Simulation summary

compound; symmetry; system; method; remark; result; experiment
Sn2BiSbSe6; No. 146; -; PBEsol+D3(BJ); -; volume 26.3 Å³/atom; -
Hf4ZrSnN8; No. 38; -; HSE; -; mean distance from Sn to its 6 nearest neighbours 2.285 Å; -
Au3Ga2Al; -; (001)-oriented film, thickness ≈ 10 Å, indexed as {001} in the underlying tetragonal cell, Ag substituted for the outermost Au; HSE12; doubtful; work function 3.53 eV; -
Ag2Cu5; I4/mmm; (100) surface, 6.9 Å film; HSE; -; calculated band gap 0.00 eV; -
WCoRh7; No. 42; -; PBEsol+DMFT; -; calculated band gap 0.00 eV; -
molybdenum(V) fluoride; No. 15; -; PBEsol0; -; "calculated widest gap near the Fermi level 3.072 eV; calculated gap between filled and empty levels 2.565 eV; largest spin moment on one atom 0.584 μB"; -
LaTa3O9; No. 62; neutral interstitial La, cell size N_atoms = 52; r²SCAN; -; largest shift of a host atom 0.958 Å; -
Ti3CrN4; No. 166; -; HSE; -; net moment 0.24 μB/atom; -
Sn2PtS4Se2; -; neutral S vacancy (site 2 of 4) in a sheet, 27-atom cell; r2SCAN+SOC; doubtful; ionization energy 5.54 eV; -
AlGeTe3; No. 162; two-dimensional crystal, 1 layer thick; rVV10; -; calculated smallest direct gap 1.024 eV; -
cesium nickel tribromide; No. 194; neutral missing Ni atom, 30 atoms per supercell, pure elements as reference; GAM; doubtful: it includes the strain energy of another functional's geometry; defect formation energy 1.46 eV; -
Y2Ni2Cu3; No. 12; -; GGA-PBEsol; -; lowest optical phonon at the zone centre (negative if imaginary) 81.09 cm⁻¹; -
InGaTe; -; (11-20)-oriented film, ca. 8 Å thick; v2-sregTM; -; work function 3.94 eV; -
Mo3S3SeTe2; Cm; sheet, 2 layers; HSE06+D3; doubtful; electron affinity 3.32 eV; -
Ca2MgSe3; No. 71; As replacing Se (site 2 of 2), site fraction 1/15; HSE; -; "calculated widest gap near the Fermi level 1.816 eV; calculated gap between filled and empty levels 0.794 eV; net spin moment of the cell 1 μB; largest spin moment on one atom 0.308 μB"; -
In4Se3S; Pmm2; Ge substituting for In (site 4 of 4), 1 in 16; r2SCAN+D3(BJ); doubtful: the moment doesn't fit the electron count, so bands are partly filled on this k-mesh; "net spin moment of the cell 0.556 μB; largest spin moment on one atom 0.086 μB"; -
L12 VRh3; -; Zr replacing vanadium, site fraction 1/8; TM; -; density of states within about 0.4 eV of the Fermi level 0.720 states/eV per atom; -
Ba2MgZnGe2; C2/m; -; HSEsol; -; density of states within about 0.4 eV of the Fermi level 0.161 states/eV per atom; -
Cu2ZnGa2Se5; No. 8; -; r²SCAN; -; mean distance from Se to its 4 nearest neighbours 2.429 Å; -
L21 GdCu2In; -; -; DFT-LDA; -; net moment 1.76 μB/atom; -
Sr2ZnO3 (001) surface; No. 15; slab thickness = 17.7 Å; HSE; -; calculated smallest direct gap 3.641 eV; -
Y3Ge2 (101) surface; No. 127; slab thickness = 5.5 Å; HSE; -; calculated band gap 0.00 eV; -
ZrTa2N; No. 129; -; BEEF-vdW; -; density of states within about 0.2 eV of the Fermi level 0.660 states/eV per atom; -
MgZn3Sn2O8; No. 12; S replacing O (next to 1 Mg, 2 Sn and 1 Zn), site fraction 1/16; SevenNet-0+D3(BJ) (machine-learned potential); -; substitution energy 3.08 eV; -
chalcopyrite cadmium germanium diarsenide; -; Ir replacing Ge, site fraction 1/8; r²SCAN; -; substitution energy 1.03 eV; -
tetragonal tungstic oxide; No. 130; Ti replacing W, site fraction 1/8; GGA-PBEsol; -; "calculated widest gap near the Fermi level 0.398 eV; calculated gap between filled and empty levels 0.000 eV"; undoped WO3 (P21/c): band gap 2.62 eV
Zr3RhCu2Al3; No. 157; -; mTASK; -; density of states within about 0.4 eV of the Fermi level 0.609 states/eV per atom; -
Y2Ag2Mg2Ga; Cm; -; r2SCAN+D3(BJ)-ATM+SOC; -; energy of formation -0.32 eV/atom; -
Sc5Ga2Te; Fmmm; neutral Te vacancy, 32-atom cell, from the pure elements; r2SCAN+SOC; doubtful: it includes the strain energy of another functional's geometry; defect formation energy 4.05 eV; -
Si3C2Ge; P-4m2; neutral Ge vacancy, 48-atom cell; r2SCAN+D3(BJ)+SOC; doubtful; density of states within about 0.4 eV of the Fermi level 0.154 states/eV per atom; -
MgCo3Al2 (110) surface; No. 123; slab thickness = 6.1 Å; PBEsol+DMFT; -; "largest lasting moment of a d shell in the paramagnet 0.551 μB; largest instantaneous moment of a d shell 1.398 μB; mass enhancement of the quasiparticles 1.959"; -
Fe2PdB2; No. 127; -; r²SCAN; -; "lattice constant a 5.642 Å; lattice constant c 3.055 Å; density 8.187 g/cm³; mean distance to the nearest neighbour 2.055 Å; mean distance from Pd to its 4 nearest neighbours 2.279 Å"; -